Calculated properties

formula & space group & system & theory & result \\
\hline
SnGe3Si2N8 & Pm & +1.6% biaxial strain in the (001) plane, other dimensions held & PBEsol & mean distance to the nearest neighbour 1.812 Å; shortest distance from Si to its first shell of neighbours 1.751 Å; longest distance from Si to its first shell of neighbours 1.830 Å \\
CdSn$_{5}$O$_{6}$ & - & nanosheet & PBEsol & mean distance to the nearest neighbour 2.169 Å; height between the outermost atoms 2.370 Å; lattice constant a 4.172 Å; lattice constant b 10.65 Å; mean distance from the Cd site to its 4 nearest neighbours 2.191 Å \\
Al$_{4}$P$_{3}$As & Pm, No. 6 & +1.5% (100) biaxial strain, out-of-plane dimension fixed & PBEsol & mean distance to the nearest neighbour 2.399 Å; shortest distance from Al to its first shell of neighbours 2.380 Å; longest distance from Al to its first shell of neighbours 2.483 Å \\
Bi$_{2}$Sb$_{4}$Se$_{6}$Te$_{3}$ & - & nanosheet, in-plane ε$_{xx}$ = ε$_{yy}$ = +2.4% & PBE & mean distance to the nearest neighbour 2.913 Å; height between the outermost atoms 7.099 Å; shortest distance from Te to its first shell of neighbours 3.201 Å; longest distance from Te to its first shell of neighbours 3.264 Å \\
HfZrS$_{3}$Se & P3m1, No. 156 & +2% [0001] uniaxial strain, lateral dimensions fixed & PBE+D3(BJ) & mean distance to the nearest neighbour 2.569 Å; shortest distance from S to its first shell of neighbours 2.544 Å; longest distance from S to its first shell of neighbours 2.548 Å \\
AuAgSb & P4/nmm, No. 129 & in the AuCuSb lattice & PBEsol & mean distance to the nearest neighbour 2.647 Å; mean distance from the Ag site to its 9 nearest neighbours 2.841 Å \\
InGaZnO4 & R3m & +1.5% biaxial strain in the (0001) plane, other dimensions held & PBE & mean distance to the nearest neighbour 2.027 Å; shortest distance from O to its first shell of neighbours 1.967 Å; longest distance from O to its first shell of neighbours 2.243 Å \\
ZrNbCN & P4/mmm, No. 123 & +3.6% (001) biaxial strain, out-of-plane dimension fixed & PBEsol & mean distance to the nearest neighbour 2.267 Å; shortest distance from N to its first shell of neighbours 2.267 Å; longest distance from N to its first shell of neighbours 2.326 Å \\
TaRhCo2 & P4/mmm & +1.5% biaxial strain in the (100) plane, other dimensions held & PBEsol & mean distance to the nearest neighbour 2.617 Å; shortest distance from Ta to its first shell of neighbours 2.617 Å; longest distance from Ta to its first shell of neighbours 2.639 Å \\
Nb$_{2}$AlC MAX phase & - & -3% (11$\bar{2}$0) biaxial strain, out-of-plane dimension fixed & PBE & mean distance to the nearest neighbour 2.304 Å; shortest distance from Al to its first shell of neighbours 2.783 Å; longest distance from Al to its first shell of neighbours 3.116 Å \\
In$_{2}$GaSb$_{3}$ & Imm2, No. 44 & -4.5% [010] uniaxial strain, lateral dimensions fixed & r2SCAN & mean distance to the nearest neighbour 2.676 Å; shortest distance from In to its first shell of neighbours 2.781 Å; longest distance from In to its first shell of neighbours 2.793 Å \\
BaSb2O6 & P-31m & -3.6% biaxial strain in the (11-20) plane, other dimensions held & PBEsol & mean distance to the nearest neighbour 2.050 Å; shortest distance from Ba to its first shell of neighbours 2.582 Å; longest distance from Ba to its first shell of neighbours 2.617 Å \\
ScBCO & - & nanosheet, in the GaBCO lattice & PBEsol & mean distance to the nearest neighbour 1.773 Å; height between the outermost atoms 3.146 Å; mean distance from the Sc site to its 4 nearest neighbours 1.973 Å \\
CuGeO$_{2}$ & Cmc2$_{1}$, No. 36 & in the SnGeO$_{2}$ lattice & rev-vdW-DF2 & mean distance to the nearest neighbour 1.911 Å; mean distance from the Cu site to its 4 nearest neighbours 2.193 Å \\
SiGe & Amm2, No. 38 & +2.4% (100) biaxial strain, out-of-plane dimension fixed & PBE & mean distance to the nearest neighbour 2.445 Å; shortest distance from Si to its first shell of neighbours 2.422 Å; longest distance from Si to its first shell of neighbours 2.496 Å \\
Ge$_{2}$SiN$_{4}$ & P2$_{1}$/m, No. 11 & +2% [100] uniaxial strain, lateral dimensions fixed & PBEsol & mean distance to the nearest neighbour 1.793 Å; shortest distance from Si to its first shell of neighbours 1.744 Å; longest distance from Si to its first shell of neighbours 1.778 Å \\